DFT results

Task: estimate the PBEsol result for AgCu3Al2 [P3m1].
Answer: K_0 127 GPa

Task: estimate the EAM (force field) result for Co₄Ni₃Pt₃ [#65].
Answer: K_0 199 GPa

Q: What does PET-OMat-S (machine-learned potential) give for ordered In₀.₂₅Ga₀.₇₅P₀.₇₅As₀.₂₅ [#6]?
A: The K_0 is 67 GPa.

Task: estimate the PBEsol result for Ru₂CuO₆ [#136].
Answer: K_0 226 GPa